stannite Cu2ZnGeSe4 [I-42m] by DFT-LDA → lowest optical phonon at the zone centre (negative if imaginary) 60.74 cm⁻¹
HgCd5Se4Te2 [P3m1, #156] by GAM (remark: without LO-TO splitting) → highest zone-center phonon 171 cm-1